Simulation summary

We ran r2SCAN on the (001) surface of BaAu2O4 (I41/a) (ending in half a plane of Au over 2 O) and found that its E_surf is 1.4 J m-2. When tetragonal Lu2Ge2O7 (100) (terminated by O over O, O and LuGeO) is calculated with r2SCAN, the E_surf is 1.7 J m-2. When PrTi2Al20 (110) (#227) (terminated by a half-occupied layer of TiAl over 2 Al) is calculated with r2SCAN, the E_surf is 1.4 J m-2. We ran r2SCAN on paralstonite BaCa(CO3)2 (0001) (terminated by a half-occupied layer of Ca over CO3) and found that its E_surf is 0.8 J m-2. We ran r2SCAN on Sc2Ni2Sn (100) (#127) (terminated by Sc over Ni) and found that its E_surf is 1.5 J m-2. We ran r2SCAN on the (110) surface of β-Fe2O(PO4) (I41/amd) (ending in half a plane of Fe2O4 over OP, Fe2O4 and OP, pattern: 2 of 2 that end so) and found that its E_surf is 1.3 J m-2. We ran r2SCAN on ScPdGa2 (010) (#63) (terminated by Sc over 2 Ga) and found that its E_surf is 1.3 J m-2. We ran r2SCAN on La2ScAlS6 (010) (#14) (terminated by S over S and La) and found that its E_surf is 0.7 J m-2. We ran r2SCAN on the (100) surface of YSeF (P21/m) (ending in F over Y) and found that its E_surf is 0.9 J m-2. When gamma-Cu2V2O7 (001) (terminated by a half-occupied layer of Cu over O, 2 O and V) is calculated with r2SCAN, the E_surf is 0.6 J m-2. When In6Bi (11-20) (#148) (terminated by In over In and In) is calculated with r2SCAN, the E_surf is 0.4 J m-2. When InSbSe3 (103) (#62) (terminated by Se over Sb, Se, 2 Se, Se, InSe and Sb) is calculated with r2SCAN+rVV10, the E_surf is 0.3 J m-2. We ran r2SCAN on Ta2P (100) (#58) (terminated by P over Ta) and found that its E_surf is 2.2 J m-2. We ran r2SCAN+U on FeVMoO7 (010) (#2) (terminated by O over FeO4) and found that its E_surf is 0.2 J m-2. When the (001) surface of CoRu (Pmma) (ending in Co over Ru) is calculated with r2SCAN, the E_surf is 2.6 J m-2. When the (100) surface of MgIn8 (I4/mmm) (ending in 3 In over MgIn2) is calculated with r2SCAN, the E_surf is 0.4 J m-2. We ran r2SCAN on the (011) surface of Hf3B4 (Immm) (ending in half a plane of Hf over Hf and B) and found that its E_surf is 3.5 J m-2. We ran r2SCAN+rVV10 on La3BiAsO (100) (#11) (terminated by La over As) and found that its E_surf is 1.1 J m-2. When V3Cr2Ga (100) (#123) (terminated by a half-occupied layer of V over Cr2Ga) is calculated with r2SCAN, the E_surf is 2.4 J m-2. We ran r2SCAN on BaTi2O5 (001) (#62) (terminated by O over Ba) and found that its E_surf is 0.8 J m-2. We ran r2SCAN on Na14LiBa14N6 (110) (#225) (terminated by 2 Ba over a half-occupied layer of Na and 2 Ba) and found that its E_surf is 0.2 J m-2. When the (201) surface of MnNi6Ge (P4/mmm) (ending in MnNi6Ge over MnNi6Ge) is calculated with r2SCAN, the E_surf is 1.9 J m-2. When bixbyite Ho2O3 (201) (terminated by O over Ho, HoO2, 2 O and O) is calculated with r2SCAN, the E_surf is 2.0 J m-2. We ran r2SCAN on Sc2ZrO (010) (#65) (terminated by Sc over ZrO) and found that its E_surf is 1.9 J m-2.